- a-Si₃N₄ surface bearing 4.3 NH₂ groups and 4.3 NH groups per nm², reaction [C5H9O2]* + Hf(NMe2)4 → NMe2* + [C5H9O2]Hf(NMe2)3 (Hf(NMe2)4 = tetrakis(dimethylamido)hafnium) at a full inhibitor layer of pivalic acid (bound by tBuCOOH + NH2* → C5H9O2* + NH3; 3.4 per nm²), 1.16 nm² cell: HSE06-D3(BJ)//r²SCAN+rVV10 (remark: not checked against measurements; from a constrained structure, not a true saddle; its edge-sharing tetrahedra may be unusually reactive; one patch of a glass that a learned potential made; other bonds change too; the slab has a lower form) transition-state energy (relative to the separated reactants) 5.64 eV, activation barrier (from the adsorbed state) 6.31 eV